CoAgAl2 in P4/mmm | PBE | volume 14.2 Å³ per atom
WMo3S4Se4 in P3m1, (0001)-plane biaxial strain: -1.2% | PBE+D3(BJ) | volume 18.1 Å³ per atom
PtCo3V2Si2 in Pm | PBEsol | volume 12.0 Å³ per atom
Ag3PS3 in R3c | PET-OMat-S (machine-learned potential) | volume 22.1 Å³ per atom
SrInMnO4 in I4mm | CHGNet 0.3.0 (machine-learned potential) (remark: not the ground state) | volume 13.0 Å³ per atom
PbGeP2 in P3m1 | PBE+D3(BJ) | volume 26.8 Å³ per atom
Zr2CN in R-3m, -0.75% uniaxial strain along [11-20] | PBEsol | volume 12.2 Å³ per atom
GeSi2O6 in C222, +1% uniaxial strain along [010] | PBEsol | volume 14.7 Å³ per atom
RbSn2Sb3O12 in R-3 | PBEsol | volume 16.6 Å³ per atom
BeZn2S2Se in Imm2 | PBEsol | volume 18.4 Å³ per atom
WMo3S4Te4 in Pm, (001)-plane biaxial strain: +1.5% | r²SCAN+D3(BJ) | volume 22.0 Å³ per atom
ordered Zr0.25Ti0.75Si in Cmc21, (100)-plane biaxial strain: -1.5% | PET-OMat-S (machine-learned potential) | volume 15.4 Å³ per atom
ScTi6Mo in P-6m2 | PBEsol | volume 17.0 Å³ per atom
Co2RuSi6 in P-3m1 | PBE | volume 13.6 Å³ per atom
FeCoPdNi in Pmmm | EAM (force field) | volume 12.3 Å³ per atom
Mg2Zn2TeSe3 in R3m | PET-OMat-S (machine-learned potential) | volume 26.9 Å³ per atom